When Au₄N₃BrCl₂ (#5) is calculated with SCAN (remark: doubtful: it includes the strain energy of another functional's geometry), the heat of formation is 0.73 eV atom⁻¹.
We ran DFT-r2SCAN on an atomically thin sheet of ordered PbTe₀.₅Se₀.₅ (remark: doubtful: it includes the strain energy of another functional's geometry) and found that its mixing energy relative to isostructural PbSe and PbTe sheets is 25.12 meV/atom.
We ran SCAN on beryllium difluoride (#180) and found that its computed E_g is 8.86 eV.
When a Pb-for-Bi substitution (PbBi) in a sheet of BiSbSeTe₂ (1-in-4 replacement) is calculated with DFT-r2SCAN, the computed max. energy gap near E_F is 0.841 eV and the computed occupied-unoccupied gap is 0.000 eV.
We ran DFT-HSE06 on an atomically thin sheet of SnCrTe₃ and found that its net magnetic moment μ is 0.60 Bohr magnetons per atom.
When GeSb₂Se₄ (#160) is calculated with r2SCAN+rVV10, the electron band mass is 0.17 m_0.
We ran DFT-PBEsol on a neutral C monovacancy (VC) (site 3 of 4) in MoSi₃C₄ (#156) (32-atom cell, μ_i = μ_i(pure element)) and found that its formation energy is 1.38 eV.
When a neutral Zr monovacancy (VZr) in ordered BaZr₀.₅Ti₀.₅O₃ (#225) (40-atom supercell) is calculated with DFT-PBEsol (remark: doubtful: the moment doesn't fit the electron count, so bands are partly filled on this k-mesh), the total spin magnetic moment of the cell is 3.333 Bohr magnetons and the highest spin magnetic moment among all atomic sites is 0.330 Bohr magnetons.